Simulation summary

We ran HSE06+D3(BJ) on HfNbSnS6 [#146] and found that its calculated band gap is 0.00 eV. We ran HSE06 hybrid DFT on Sr2GeO4 [Fddd] and found that its calculated band gap is 5.23 eV. When 1T-SnSe2 (sheared by +3.38% between the [11-20] and [0001] axes) is calculated with r²SCAN+rVV10, the calculated band gap is 0.86 eV. In the lab, unstrained SnSe2 (CdI2 type (C6), P-3m1) shows a band gap of 1.0 eV (indirect). When K2NiF4-type Ba2SnO4 (uniaxial strain ∥ [110]: -1%) is calculated with r2SCAN meta-GGA, the calculated band gap is 3.49 eV.